Relaxed structures from a DFT study of the aqueous cleavage of the B-N bond of B(NH2)(OH)-NHB(NH2)2 (a cluster model of boron nitride) by H3PO4; 3 further explicit waters

They can include metastable forms and fragments. Learned potentials proposed many of the starting structures.

The reactants' complex (2 B, 17 H, 4 N, 8 O and 1 P atoms, singlet), relaxed in B3LYP-D4 in a continuum of water:
32
pbc="F F F"
N 1.992 2.682 -1.63
B 1.956 1.463 -0.93
N 1.952 0.189 -1.775
N 1.849 1.346 0.478
B 1.872 0.201 1.36
N 1.818 0.352 2.761
O 1.958 -1.068 0.773
O -1.574 0.078 0.235
P -1.386 -1.056 -0.871
O -2.666 -1.792 -1.142
O -0.389 -2.124 -0.207
O -0.713 -0.385 -2.045
O -3.97 -2.765 1.01
O -1.036 2.311 -2.522
O -2.73 -0.812 2.443
H 2.195 2.741 -2.623
H 2.039 3.577 -1.152
H 0.94 -0.089 -1.948
H 2.406 0.302 -2.688
H 1.793 2.24 0.965
H 1.83 -0.435 3.401
H 1.786 1.256 3.218
H 2.142 -1.772 1.413
H -1.987 -0.244 1.095
H 2.387 -0.602 -1.285
H 0.468 -1.735 0.099
H -4.92 -2.614 0.888
H -3.542 -2.441 0.172
H -0.166 2.642 -2.241
H -0.976 1.342 -2.348
H -2.096 -1.219 3.053
H -3.232 -1.569 2.043

The products' complex (2 B, 17 H, 4 N, 8 O and 1 P atoms, singlet), relaxed in B3LYP-D4 in a continuum of water:
32
pbc="F F F"
N -1.875 1.936 0.049
B -2.57 0.869 0.64
N -1.719 -0.25 1.245
N -3.968 0.724 0.705
B 1.353 -1.591 -0.186
N 1.298 -2.342 1.248
O -0.03 -1.455 -0.581
O 3.13 1.399 1.541
P 1.688 0.893 1.013
O 1.138 2.051 0.225
O 2.064 -0.307 0.056
O 0.859 0.402 2.173
O -0.325 -0.147 -2.981
O 1.018 2.154 -2.434
O 2.183 -2.331 -1.105
H -0.857 2.014 0.057
H -2.354 2.717 -0.386
H -2.253 -0.907 1.821
H -0.915 0.108 1.807
H -4.61 1.41 0.321
H 0.703 -3.176 1.227
H 0.933 -1.693 1.961
H -0.117 -1.007 -1.456
H 2.232 -2.635 1.549
H -1.221 -0.797 0.493
H -4.427 -0.069 1.141
H 0.193 0.688 -2.845
H 0.137 -0.616 -3.692
H 1.923 2.16 -2.78
H 1.117 2.111 -1.443
H 3.581 0.754 2.111
H 1.693 -3.066 -1.496

An intermediate (2 B, 17 H, 4 N, 8 O and 1 P atoms, singlet), relaxed in B3LYP-D4 in a continuum of water:
32
pbc="F F F"
N -1.488 -1.248 1.761
B -0.242 -0.734 2.155
N 0.591 -1.309 3.139
N 0.281 0.517 1.455
B 1.113 0.338 0.085
N 2.274 -0.714 0.316
O 1.749 1.564 -0.273
O -1.587 -0.409 -2.605
P -0.293 0.292 -2.293
O 0.81 0.194 -3.309
O -0.551 1.864 -2.045
O 0.187 -0.243 -0.874
O -3.315 -0.213 -0.554
O 3.158 -0.83 -2.411
O -1.991 2.02 0.217
H -1.877 -2.089 2.175
H -2.061 -0.855 1.018
H 0.339 -2.15 3.648
H 1.463 -0.891 3.444
H 0.863 1.063 2.099
H 2.977 -0.389 0.988
H 2.741 -0.852 -0.607
H 1.146 2.159 -0.746
H -0.509 1.133 1.195
H 2.307 -0.471 -2.779
H -1.144 2.035 -1.26
H -4.228 -0.168 -0.873
H -2.746 -0.331 -1.364
H 3.246 -1.714 -2.798
H 1.944 -1.631 0.634
H -2.618 1.276 0.021
H -2.539 2.786 0.443

An intermediate (2 B, 17 H, 4 N, 8 O and 1 P atoms, singlet), relaxed in B3LYP-D4 in a continuum of water:
32
pbc="F F F"
N -2.975 -0.595 -2.417
B -2.039 -0.176 -1.45
N -1.047 -1.248 -0.954
N -1.908 1.111 -0.909
B -0.939 1.66 0.111
N 0.445 2.08 -0.67
O -1.462 2.84 0.753
O -0.007 2.033 3.084
P 0.341 0.752 2.382
O 1.849 0.935 1.846
O -0.538 0.592 1.065
O 0.222 -0.542 3.145
O 1.516 -0.459 -1.804
O 2.677 -1.265 0.514
O 0.766 -2.734 1.701
H -3.04 -1.547 -2.759
H -3.664 0.034 -2.818
H -0.111 -1.1 -1.399
H -1.344 -2.21 -1.137
H -2.557 1.807 -1.269
H 0.867 1.276 -1.161
H 0.25 2.804 -1.368
H -1.038 2.937 1.626
H 1.155 2.454 -0.033
H -0.881 -1.125 0.055
H 2.065 -0.795 -1.053
H 2.062 -1.932 0.926
H 1.98 -0.712 -2.615
H 3.577 -1.598 0.646
H 2.209 0.137 1.371
H 1.047 -3.444 2.297
H 0.522 -1.969 2.294

An intermediate (2 B, 17 H, 4 N, 8 O and 1 P atoms, singlet), relaxed in B3LYP-D4 in a continuum of water:
32
pbc="F F F"
N 2.472 -0.916 -2.012
B 1.939 -0.679 -0.672
N 1.665 -1.797 0.168
N 1.634 0.668 -0.283
B 0.873 1.117 0.896
N 0.689 2.7 0.865
O 1.297 0.679 2.185
O -3.11 0.859 0.254
P -1.762 0.862 -0.394
O -1.633 -0.461 -1.248
O -0.672 0.637 0.85
O -1.28 2.07 -1.124
O -1.306 -1.179 2.44
O 0.001 -0.648 -3.256
O -3.885 -1.26 1.718
H 3.023 -0.17 -2.433
H 2.903 -1.819 -2.201
H -4.136 -1.99 1.133
H 1.89 -2.748 -0.099
H 1.771 1.359 -1.016
H 0.223 3.038 1.713
H 1.59 3.184 0.794
H -0.831 -1.998 2.227
H 0.103 2.964 0.058
H 1.219 -1.722 1.075
H 0.031 0.17 -3.776
H -0.913 -0.14 1.537
H -2.265 -1.354 2.227
H -0.955 -0.471 -2.006
H 0.928 -0.761 -2.888
H 2.185 0.301 2.153
H -3.689 -0.494 1.114

A reactant or product on its own (1 B, 5 H, 1 N, 5 O and 1 P atoms, singlet), relaxed in B3LYP-D4 in a continuum of water:
13
pbc="F F F"
N -0.43 2.077 0.631
B 0.186 0.823 0.006
O 1.041 0.996 -1.007
O -0.203 -0.35 0.562
P 0.298 -1.86 0.105
O 1.267 -1.661 -1.021
O -1.075 -2.501 -0.42
O 0.678 -2.591 1.337
H -0.179 2.936 0.125
H -1.459 2.014 0.66
H 1.36 0.101 -1.296
H -1.36 -2.176 -1.292
H -0.123 2.191 1.609
